Calculated properties

1. Zr-site co-substituted SrZrO3 perovskite (1 Y + 1 Nb, 8-f.u. cell), lowest-energy config. found, stress = 0, SG P-1, pseudocubic a ≤ b ≤ c: PBEsol on r2SCAN+rVV10 geometries (remark: not checked against measurements) average BEC of Nb along a 7.27 e, site-averaged b-axis Born effective charge of niobium 7.21 e, mean Z*cc(Nb) 6.74 e, average BEC of Y along a 4.41 e, site-averaged b-axis Born effective charge of yttrium 4.48 e, mean Z*cc(Y) 4.57 e